Within PBEsol+U, MgCdZn2O4 (space group Pm) is found to have an electron band mass of 0.17 m0.

Within DFT (LDA), CoNiSi4(110) surface (space group I4_1/amd) (3.8 Å thick film) is found to have a density of electronic states g(E) within roughly 0.2 eV on either side of the Fermi level of 0.501 states/eV per atom.

Ba6GaBiO2 (space group P4/mmm) was studied in DFT (r2SCAN), where its lattice parameter along the a axis equals 5.449 Å, its lattice parameter c equals 10.90 Å, its ρ equals 5.823 g cm⁻³, its nearest-neighbor distance averaged over all atoms equals 2.936 Å and its average bond length from Ba to its 2 closest atoms equals 2.728 Å.

Within PET-OMat-S (machine-learned potential), CdNiO2(11-20) surface (space group P3m1) (8.1 Å thick film) is found to have a surface energy of 0.6 J/m2.